Simulation summary

[HSE06 on r2SCAN geometries] a-InGaZnO4, Zn atom (bonded to 4 O; 3.15 Å from the defect) at an O vacancy (charge 0; the missing O was bonded to 2 In, 1 Ga and 1 Zn; nearest metals In at 1.8 Å, Zn at 1.9 Å, Ga at 2.2 Å, In at 2.7 Å and Zn at 3.2 Å) (remark: such values missed their lab check; a learned potential made the glass): quadrupole coupling C_Q of ⁶⁷Zn = 23.5 MHz
[r2SCAN meta-GGA] amorphous multicomponent oxide with In, Ga and Zn cations in a mole ratio of 1:3:6, Zn atom (bonded to 4 O at 1.89 to 2.07 Å), defect-free, quenched sample 2 (remark: such values missed their lab check; a learned potential made the glass): quadrupole coupling C_Q of ⁶⁷Zn = 25.2 MHz, field-gradient asymmetry η = 0.37
[LAK on r2SCAN geometries] amorphous multicomponent oxide with In, Ga and Zn cations in a mole ratio of 2:1:3, Zn atom (bonded to 3 O; 3.24 Å from the defect) at interstitial H (charge +1; as a hydroxyl; nearest metals Ga at 2.4 Å, In at 2.6 Å, In at 2.7 Å, In at 2.8 Å and In at 3.1 Å) (remark: such values missed their lab check; a learned potential made the glass): quadrupole coupling C_Q of ⁶⁷Zn = 55.5 MHz
[LAK on r2SCAN geometries] amorphous multicomponent oxide with In, Ga and Zn cations in a mole ratio of 2:1:1, Zn atom (neighbours O at 1.96, 1.97, 2.01 and 2.05 Å; nearest metal Ga at 2.91 Å; 2.12 Å from the defect) at an O vacancy (charge +2; the missing O was bonded to 2 In and 2 Zn; nearest metals Zn at 1.8 Å, Zn at 2.1 Å, In at 2.3 Å, In at 2.7 Å and Ga at 3.3 Å) (remark: such values missed their lab check; a learned potential made the glass; includes a lasting rearrangement of the glass): quadrupole coupling C_Q of ⁶⁷Zn = 17.9 MHz, field-gradient asymmetry η = 0.42
[HSE06 on r2SCAN geometries] amorphous multicomponent oxide with In, Ga and Zn cations in a mole ratio of 1:1:4, Zn atom (bonded to 4 O; 3.37 Å from the defect) at an O vacancy (charge +2; the missing O was bonded to 1 Ga and 3 Zn; nearest metals Zn at 2.2 Å, Zn at 2.4 Å, Ga at 2.4 Å, Zn at 2.6 Å and Ga at 3.1 Å) (remark: such values missed their lab check; a learned potential made the glass): quadrupole coupling C_Q of ⁶⁷Zn = 31.6 MHz
[LAK on r2SCAN geometries] amorphous In-Zn oxide (In:Zn = 1:5), Zn atom (bonded to 4 O at 1.92 to 2.13 Å) (the higher in coupling of 2 such), defect-free, quenched sample 2 (remark: such values missed their lab check; a learned potential made the glass): quadrupole coupling C_Q of ⁶⁷Zn = 29.2 MHz
[LAK on r2SCAN geometries] amorphous multicomponent oxide with In, Ga and Zn cations in a mole ratio of 5:1:3, Zn atom (bonded to 4 O and 1 H; to 5 O without the defect; 1.90 Å from the defect) at an O vacancy holding one H (charge -1; as H on metal; the missing O was bonded to 3 In and 1 Zn; nearest metals In at 1.7 Å, Zn at 2.1 Å, In at 2.5 Å, In at 2.6 Å and In at 3.4 Å) (remark: such values missed their lab check; a learned potential made the glass; it may ionize in a larger cell; metals trap two of the electrons, and in HSE06 such forms are almost never as stable as charge +1): quadrupole coupling C_Q of ⁶⁷Zn = -23.2 MHz
[HSE06 on r2SCAN geometries] amorphous multicomponent oxide with In, Ga and Zn cations in a mole ratio of 4:2:3, Zn atom (bonded to 5 O; to 4 O without the defect; 2.58 Å from the defect) at interstitial H (charge -1; as a hydroxyl; nearest metals Zn at 2.3 Å, Ga at 2.5 Å, Zn at 2.6 Å, In at 2.8 Å and Zn at 2.9 Å) (remark: such values missed their lab check; a learned potential made the glass; it may ionize in a larger cell; metals trap two of the electrons, and in HSE06 such forms are almost never as stable as charge +1; includes a lasting rearrangement of the glass): quadrupole coupling C_Q of ⁶⁷Zn = 9.3 MHz
[HSE06 on r2SCAN geometries] amorphous multicomponent oxide with In, Ga and Zn cations in a mole ratio of 1:1:2, Zn atom (bonded to 3 O; to 4 O without the defect; 3.78 Å from the defect) at interstitial H (charge -1; as a hydroxyl; nearest metals Ga at 2.3 Å, Zn at 2.4 Å, Zn at 2.5 Å, Ga at 2.6 Å and In at 2.8 Å) (remark: such values missed their lab check; a learned potential made the glass; metals trap two of the electrons, and in HSE06 such forms are almost never as stable as charge +1; includes a lasting rearrangement of the glass; the sign means little, as η is near 1): quadrupole coupling C_Q of ⁶⁷Zn = -12.2 MHz
[HSE06 on r2SCAN geometries] amorphous multicomponent oxide with In, Ga and Zn cations in a mole ratio of 10:1:1, Zn atom (bonded to 4 O; 3.15 Å from the defect) at an O vacancy (charge +2; the missing O was bonded to 3 In and 1 Zn; nearest metals Zn at 2.3 Å, In at 2.3 Å, In at 2.4 Å, In at 2.7 Å and Zn at 3.1 Å) (remark: such values missed their lab check; a learned potential made the glass; the sign means little, as η is near 1): quadrupole coupling C_Q of ⁶⁷Zn = 18.1 MHz
[HSE06 on r2SCAN geometries] amorphous Ga-Zn oxide (Ga:Zn = 1:5), Zn atom (bonded to 3 O; to 4 O without the defect; 1.92 Å from the defect) at an O vacancy (charge 0; the missing O was bonded to 4 Zn; nearest metals Zn at 1.6 Å, Zn at 1.7 Å, Zn at 1.7 Å, Zn at 1.9 Å and Zn at 3.7 Å) (remark: such values missed their lab check; a learned potential made the glass): quadrupole coupling C_Q of ⁶⁷Zn = 20.7 MHz
[HSE06 on r2SCAN geometries] amorphous In-Zn mixed oxide with a molar In-to-Zn ratio of 1:3, Zn atom (bonded to 5 O; 2.28 Å from the defect) at interstitial H (charge +1; as a hydroxyl; nearest metals Zn at 2.2 Å, Zn at 2.3 Å, In at 2.7 Å, In at 2.8 Å and Zn at 2.9 Å) (remark: such values missed their lab check; a learned potential made the glass): quadrupole coupling C_Q of ⁶⁷Zn = 17.6 MHz
[HSE06 on r2SCAN geometries] amorphous multicomponent oxide with In, Ga and Zn cations in a mole ratio of 3:2:1, Zn atom (bonded to 5 O; 2.40 Å from the defect) at interstitial H (charge +1; as a hydroxyl; nearest metals Zn at 2.4 Å, Ga at 2.5 Å, In at 2.6 Å, In at 2.9 Å and Ga at 3.0 Å) (remark: such values missed their lab check; a learned potential made the glass): quadrupole coupling C_Q of ⁶⁷Zn = -25.6 MHz
[HSE06 on r2SCAN geometries] amorphous In-Ga-Zn oxide (In:Ga:Zn = 5:1:6), Zn atom (with a share of the trapped electrons; neighbours O at 1.93, 2.00 and 2.07 Å; nearest metal In at 2.54 Å; 1.54 Å from the defect) at an O vacancy (charge 0; the missing O was bonded to 1 In and 3 Zn; nearest metals In at 1.5 Å, Zn at 1.5 Å, Zn at 2.4 Å, Zn at 2.9 Å and In at 3.5 Å) (remark: such values missed their lab check; a learned potential made the glass; it may ionize in a larger cell): quadrupole coupling C_Q of ⁶⁷Zn = 20.6 MHz, field-gradient asymmetry η = 0.24
[r2SCAN meta-GGA] amorphous In-Ga-Zn oxide (In:Ga:Zn = 1:3:2), Zn atom (bonded to 4 O; 2.93 Å from the defect) at an O vacancy (charge +2; the missing O was bonded to 3 Ga; nearest metals Ga at 2.3 Å, Ga at 2.6 Å, Ga at 2.8 Å, Ga at 2.8 Å and Zn at 2.9 Å) (remark: such values missed their lab check; a learned potential made the glass): quadrupole coupling C_Q of ⁶⁷Zn = 27.9 MHz, field-gradient asymmetry η = 0.63
[LAK on r2SCAN geometries] amorphous Ga-Zn oxide (Ga:Zn = 2:1), Zn atom (bonded to 5 O; to 4 O without the defect; 3.78 Å from the defect) at interstitial H (charge -1; as H on metal; nearest metals Ga at 1.7 Å, Ga at 1.8 Å, Ga at 3.2 Å, Ga at 3.3 Å and Ga at 3.6 Å) (remark: such values missed their lab check; a learned potential made the glass; usually not the lowest form at this charge; includes a lasting rearrangement of the glass; the sign means little, as η is near 1): quadrupole coupling C_Q of ⁶⁷Zn = -24.2 MHz
[r2SCAN with semicore states] amorphous multicomponent oxide with In, Ga and Zn cations in a mole ratio of 2:1:2, Zn atom (bonded to 4 O at 1.92 to 1.99 Å), defect-free, quenched sample 1 (remark: such values missed their lab check; a learned potential made the glass): quadrupole coupling C_Q of ⁶⁷Zn = 17.0 MHz
[LAK on r2SCAN geometries] amorphous In-Zn mixed oxide with a molar In-to-Zn ratio of 1:2, Zn atom (bonded to 4 O; 2.57 Å from the defect) at an O vacancy holding two H (charge +2; as one H on metal and a hydroxyl; the missing O was bonded to 2 In and 2 Zn; nearest metals Zn at 2.0 Å, In at 2.1 Å, In at 2.6 Å, Zn at 3.0 Å and Zn at 3.0 Å) (remark: such values missed their lab check; a learned potential made the glass): quadrupole coupling C_Q of ⁶⁷Zn = 14.1 MHz
[r2SCAN meta-GGA] amorphous In-Ga-Zn oxide (In:Ga:Zn = 2:3:1), Zn atom (bonded to 4 O; 3.66 Å from the defect) at interstitial H (charge +1; as a hydroxyl; nearest metals Ga at 2.4 Å, Ga at 2.7 Å, In at 2.7 Å, Zn at 2.8 Å and Ga at 2.9 Å) (remark: such values missed their lab check; a learned potential made the glass): quadrupole coupling C_Q of ⁶⁷Zn = 15.2 MHz, field-gradient asymmetry η = 0.39